We ran CCSD(T)//ωB97X-D3(BJ) on the gas-phase dissociative ionization e⁻ + GaBr3(OMe2) → GaBr3 + Me2O⁺ + 2 e⁻ (remark: not checked against measurements) and found that its minimum energy thermochemically required for the reaction at 0 K is 10.96 eV.

We ran hybrid DFT (HSE06) on the vacancy-Ge pair (V_Al–Ge_Al) in wurtzite aluminum nitride (charge state -1, total spin 1/2, point group approx. Cs) and found that its total spin-up minus spin-down population of the Al atoms is 0.00 electrons, its total spin-up minus spin-down population of the Ge atoms is 0.00 electrons and its total spin-up minus spin-down population of the N atoms is 1.00 electrons.